Computed values

## Ni₅Pd₂ in Ibam
PBEsol+DMFT at 600 K with a fixed double counting, paramagnetic results
DMFT gap in the paramagnetic phase: 0.0 eV
mass renormalisation factor within DMFT: 2.40
γ per formula unit (DMFT): 177.7 mJ/(mol K²)
max. local √⟨m_z²⟩ (DMFT): 1.05 μB
largest dynamically screened local magnetic moment along a single axis in the paramagnetic phase (DMFT): 0.45 μB

## TiNiGa in P6̄2m
PBEsol+DMFT at 600 K with a fixed double counting, paramagnetic results
DMFT gap in the paramagnetic phase: 0.0 eV
mass renormalisation factor within DMFT: 1.31
γ per formula unit (DMFT): 7.3 mJ/(mol K²)
max. local √⟨m_z²⟩ (DMFT): 1.63 μB
largest dynamically screened local magnetic moment along a single axis in the paramagnetic phase (DMFT): 0.22 μB

## GaTi₄N₃ in P6₃/mmc
PBEsol+DMFT at 600 K with a fixed double counting, paramagnetic results
DMFT gap in the paramagnetic phase: 0.0 eV
mass renormalisation factor within DMFT: 1.18
γ per formula unit (DMFT): 3.6 mJ/(mol K²)
max. local √⟨m_z²⟩ (DMFT): 1.55 μB
largest dynamically screened local magnetic moment along a single axis in the paramagnetic phase (DMFT): 0.06 μB

## Sc₂Tc₃Fe in P6₃/mmc
r2SCAN+DMFT at 600 K with a fixed double counting, paramagnetic results
DMFT gap in the paramagnetic phase: 0.0 eV
max. local √⟨m_z²⟩ (DMFT): 2.02 μB
largest dynamically screened local magnetic moment along a single axis in the paramagnetic phase (DMFT): 0.91 μB

## CdCr₂S₄ thiospinel
r2SCAN+DMFT at 600 K with a fixed double counting, paramagnetic results
DMFT gap in the paramagnetic phase: 1.5 eV
max. local √⟨m_z²⟩ (DMFT): 3.30 μB
largest dynamically screened local magnetic moment along a single axis in the paramagnetic phase (DMFT): 3.10 μB
experiment: optical gap 1.57 eV (spinel, absorption edge)

## antiperovskite Mn₃NiN
r2SCAN+DMFT at 600 K with a fixed double counting, paramagnetic results
DMFT gap in the paramagnetic phase: 0.0 eV
max. local √⟨m_z²⟩ (DMFT): 3.23 μB
largest dynamically screened local magnetic moment along a single axis in the paramagnetic phase (DMFT): 2.89 μB

## TiReSi in P-62m
r2SCAN+DMFT at 600 K with a fixed double counting, paramagnetic results
DMFT gap in the paramagnetic phase: 0.0 eV
mass renormalisation factor within DMFT: 1.06
DMFT local moment μ_loc (instantaneous): 1.559 μB
DMFT persistent local moment: 0.05 μB

## Fe₂NiB in Pnma, j: 0.4, double counting: fixed, bands: pbesol, kelvin: 600
PBEsol+DMFT at 600 K with J = 0.4 eV and a fixed double counting, paramagnetic results
DMFT gap in the paramagnetic phase: 0.0 eV
mass renormalisation factor within DMFT: 1.59
γ per formula unit (DMFT): 30.3 mJ/(mol K²)
largest dynamically screened local magnetic moment along a single axis in the paramagnetic phase (DMFT): 0.50 μB
max. local √⟨m_z²⟩ (DMFT): 1.71 μB

## TaMnPt₆ in P4/mmm
r2SCAN+DMFT at 600 K with a fixed double counting, paramagnetic results
DMFT gap in the paramagnetic phase: 0.0 eV
max. local √⟨m_z²⟩ (DMFT): 4.20 μB
largest dynamically screened local magnetic moment along a single axis in the paramagnetic phase (DMFT): 4.12 μB

## ZrTiCu in I4mm
PBEsol+DMFT at 600 K with a fixed double counting, paramagnetic results
DMFT gap in the paramagnetic phase: 0.0 eV
mass renormalisation factor within DMFT: 1.09
γ per formula unit (DMFT): 4.2 mJ/(mol K²)
max. local √⟨m_z²⟩ (DMFT): 1.65 μB
largest dynamically screened local magnetic moment along a single axis in the paramagnetic phase (DMFT): 0.10 μB

## C14 ZrFe2 in P63/mmc
r2SCAN+DMFT at 600 K with a fixed double counting, paramagnetic results
DMFT gap in the paramagnetic phase: 0.0 eV
max. local √⟨m_z²⟩ (DMFT): 2.00 μB
largest dynamically screened local magnetic moment along a single axis in the paramagnetic phase (DMFT): 0.84 μB

## MnCu7 in Fm-3m
r2SCAN+DMFT at 600 K with a fixed double counting, paramagnetic results
DMFT gap in the paramagnetic phase: 0.0 eV
max. local √⟨m_z²⟩ (DMFT): 3.60 μB
largest dynamically screened local magnetic moment along a single axis in the paramagnetic phase (DMFT): 3.50 μB

## ScNi₂Ge₃ in I4/mmm
r2SCAN+DMFT at 600 K with a fixed double counting, paramagnetic results
DMFT gap in the paramagnetic phase: 0.0 eV
mass renormalisation factor within DMFT: 1.20
γ per formula unit (DMFT): 6.8 mJ/(mol K²)
max. local √⟨m_z²⟩ (DMFT): 0.99 μB
largest dynamically screened local magnetic moment along a single axis in the paramagnetic phase (DMFT): 0.10 μB

## Ta3Fe8Ga in P3m1, double counting: fixed, bands: pbesol, kelvin: 300
PBEsol+DMFT at 300 K with a fixed double counting, paramagnetic results
DMFT gap in the paramagnetic phase: 0.0 eV
mass renormalisation factor within DMFT: 2.10
γ per formula unit (DMFT): 104.7 mJ/(mol K²)
largest dynamically screened local magnetic moment along a single axis in the paramagnetic phase (DMFT): 0.60 μB
max. local √⟨m_z²⟩ (DMFT): 1.97 μB

## TiTaAl6 in P4/mmm
PBEsol+DMFT at 600 K with a fixed double counting, paramagnetic results
DMFT gap in the paramagnetic phase: 0.0 eV
mass renormalisation factor within DMFT: 1.09
γ per formula unit (DMFT): 5.2 mJ/(mol K²)
max. local √⟨m_z²⟩ (DMFT): 1.66 μB
largest dynamically screened local magnetic moment along a single axis in the paramagnetic phase (DMFT): 0.15 μB

## GdFeSi in P4/nmm
r2SCAN+DMFT at 600 K with a fixed double counting, paramagnetic results
DMFT gap in the paramagnetic phase: 0.0 eV
max. local √⟨m_z²⟩ (DMFT): 2.00 μB
largest dynamically screened local magnetic moment along a single axis in the paramagnetic phase (DMFT): 1.03 μB